First-principles data

According to optB88-vdW, the (110) surface plane of Nb-Ni compound NbNi in P4/mmm, no. 123 (5.7 Å thick) has a work function of 4.36 eV.
At the GAM level, a thin (110)-oriented layer of Mn-Au-Zn compound MnAu$_2$Zn (with a thickness of about 9 Å) shows a work function of 4.35 eV.
At the r2SCAN+rVV10 level, the (11$\bar{2}$0) surface plane of TiV$_2$NiSi$_2$ (titanium vanadium nickel silicide) in R$\bar{3}$m, no. 166 (7.4 Å thick) shows a work function of 4.07 eV.
At the HSE06 level, the (010) surface of La3Rh2In3 in C2/m (11.9 Å film) shows a work function of 3.39 eV.
At the PBEsol level, the (0001) surface of Au2Bi3 in P63/mmc (13.3 Å film) shows a work function of 4.18 eV.
According to r2SCAN, a thin (001)-oriented layer of Ti-Nb-Mo compound Ti$_4$Nb$_2$Mo (thickness ≈ 12 Å, indexed as {11-20} in the underlying hexagonal cell, Cr substituted for the outermost Nb) has a work function of 4.21 eV.
At the HSEsol level, the (100) surface plane of W-Zn-Al compound WZnAl$_2$ in I$\bar{4}$m2, no. 119 (5.5 Å thick) shows a work function of 4.41 eV.
At the PBEsol level, the (001) surface plane of Ag-Cu compound Ag$_8$Cu in P$\bar{1}$, no. 2 (6.1 Å thick) (remark: doubtful) shows a work function of 4.33 eV.
According to PBEsol, the (101) surface of WAl in P4/nmm (11.3 Å film) has a work function of 4.06 eV.
At the PBEsol level, a thin (110)-oriented layer of Ba-Ga-Al compound BaGa$_2$Al$_4$ (with a thickness of about 9 Å, orientation given in the ordered crystal's own axes) shows a work function of 3.95 eV.
At the PBEsol level, the (100) surface plane of Sc-Zr-Zn compound ScZr$_2$Zn$_5$ in I4/mmm, no. 139 (6.6 Å thick) shows a work function of 4.05 eV.
According to MS-PBEl, a (100) film of LaIrGeN (about 10 Å thick (on the ordered crystal's own axes), with Pd for the outermost Ir) has a work function of 2.77 eV.
According to PBEsol, the (11$\bar{2}$0) surface plane of Hf-Ni-Cu-Ga compound Hf$_2$NiCu$_3$Ga$_2$ in P3m1, no. 156 (6.2 Å thick) has a work function of 4.80 eV.
According to PBEsol, the (010) surface plane of ScHf$_2$NiCu$_2$Al$_3$ in Amm2, no. 38 (16.7 Å thick) has a work function of 3.68 eV.
According to LDA, the (110) surface plane of Sr-Mg-Ag compound Sr$_4$Mg$_3$Ag in P4/mmm, no. 123 (14.3 Å thick) has a work function of 1.84 eV.
According to HISS, the (110) surface plane of Sc-Pd-Au compound Sc$_2$PdAu in P4/mmm, no. 123 (9.4 Å thick) has a work function of 3.53 eV.
According to PBEsol, a neutral vacancy on the Ge sublattice (V$_{\mathrm{Ge}}$) in a sheet of SrGe$_2$As$_2$ (supercell of 35 atoms) (remark: doubtful) has a work function of 4.89 eV.
At the HSE06 level, the (110) surface plane of Fe-Co-Pt compound FeCo$_4$Pt$_5$ in Pmmm, no. 47 (8.6 Å thick) shows a work function of 4.85 eV.
At the HSE12s level, the (010) surface plane of Hf$_3$TaNb$_2$C$_6$ (hafnium tantalum niobium carbide) in C2/m, no. 12 (14.4 Å thick) shows a work function of 3.58 eV.
At the BLYP level, the (110) surface plane of Nb-Pd compound NbPd in P4/mmm, no. 123 (11.8 Å thick) shows a work function of 3.93 eV.
According to PBEsol, the (110) surface of MgZr2Rh in P4mm (9.1 Å film) has a work function of 3.92 eV.
At the r2SCAN level, the (100) surface plane of SrPdSi$_3$ (strontium palladium silicide) in I4mm, no. 107 (8.5 Å thick) shows a work function of 3.84 eV.
At the HSE03 level, the (0001) surface plane of Ta-Mo compound Ta$_4$Mo$_3$ in R$\bar{3}$m, no. 166 (6.5 Å thick) shows a work function of 3.75 eV.
At the optPBE-vdW level, the (100) surface plane of Pb$_3$Sn$_2$SSe$_4$ in I4/mmm, no. 139 (6.4 Å thick) (remark: doubtful) shows a work function of 4.21 eV.
According to HSE06, the (100) surface plane of Y-Cu-Zn compound YCu$_4$Zn$_2$ in I4/mmm, no. 139 (9.5 Å thick) has a work function of 4.05 eV.
At the r2SCAN level, the (0001) surface plane of Pt$_2$Te (platinum telluride) in P6$_3$/mmc, no. 194 (8.7 Å thick) shows a work function of 5.05 eV.
At the PBEsol level, the (110) surface plane of Co-Cu-In-Bi compound CoCuInBi in Pmc2$_1$, no. 26 (12.9 Å thick) shows a work function of 4.22 eV.
At the HSE06 level, a thin (010)-oriented layer of La$_3$Au$_2$As$_4$ (lanthanum gold arsenide) (≈8-Å-thick layer with the outermost As substituted by Sb, indices in the ordered crystal's lattice basis) shows a work function of 4.31 eV.
At the r2SCAN level, the (10$\bar{1}$0) surface plane of Hf$_2$As (hafnium arsenide) in P$\bar{6}$2m, no. 189 (12.5 Å thick) shows a work function of 3.96 eV.
At the HSE06 level, the (010) surface of TiPd in P21/m (6.8 Å film) shows a work function of 3.99 eV.
At the HSE06 level, the (100) surface of LaZnNiGe2 in I-4m2 (6.2 Å film) shows a work function of 4.01 eV.
At the r2SCAN+rVV10 level, the (100) surface plane of Zr-Co-Au compound Zr$_2$Co$_2$Au in P4/mbm, no. 127 (10.3 Å thick) shows a work function of 3.71 eV.